ZnCu6Ge (No. 187) was studied in phonons alone in PBEsol, at 300 K, where its 300 K mean free path of conduction electrons equals 14.2 nm.
MgRh6GeAs3 (P-6m2) was studied in phonons alone in PBEsol, at 300 K, where its 300 K mean free path of conduction electrons equals 3.8 nm.
Ca3SrSi4 (No. 25) was studied in phonons alone in PBEsol, at 300 K, where its 300 K mean free path of conduction electrons equals 7.7 nm.
Within phonons alone in PBEsol, at 300 K, Zr4CN3 (No. 166) is found to have a 300 K mean free path of conduction electrons of 7.0 nm.
Within phonons alone in PBEsol, at 300 K, NbSmB4 (No. 191) is found to have a 300 K mean free path of conduction electrons of 28.1 nm.
Within phonons alone in r²SCAN, at 300 K, Sc3BiTe2 (No. 71) is found to have a 300 K mean free path of conduction electrons of 3.82 nm.